We ran r2SCAN on Ti on Si's site at the perfect 60° dislocation in Si (Fd-3m) (Burgers vector 1/2⟨110⟩, line along ⟨110⟩, glide plane (111), core structure: glide set, with a 5/7 ring and its core atoms paired along the line, one defect per 15.4 Å of line) (remark: this method missed its lab check; the clean dislocation would itself be charged) and found that its defect–dislocation interaction energy at defect charge q = 0, with attraction counted as positive is 1.53 eV.
We ran HSE06 on r2SCAN geometries on Si-site P in the core of the 90° Si-core Shockley partial in SiC (F-43m) (Burgers vector 1/6⟨112⟩, line along ⟨110⟩, glide plane (111), core structure: glide set, with the double-period reconstruction, one defect per 12.3 Å of line) (remark: the same calculation in r2SCAN missed its lab check in Si) and found that its E_b to the dislocation (E_b > 0 attractive), E_F − E_VBM = 0.64 eV is 0.68 eV and its E_b to the dislocation (E_b > 0 attractive), E_F − E_VBM = 2.23 eV is 0.68 eV.
We ran HSE06 on r2SCAN geometries on In on P's site at the In core of the 30° Shockley partial in InP (F-43m) (Burgers vector 1/6⟨112⟩, line along ⟨110⟩, glide plane (111), core structure: glide set, with its core atoms paired along the line, one defect per 16.7 Å of line) (remark: the same calculation in r2SCAN missed its lab check in Si) and found that its E_b to the dislocation (E_b > 0 attractive), E_F − E_VBM = 0.83 eV is 1.29 eV and its E_b to the dislocation (E_b > 0 attractive), E_F − E_VBM = 1.33 eV is 0.90 eV.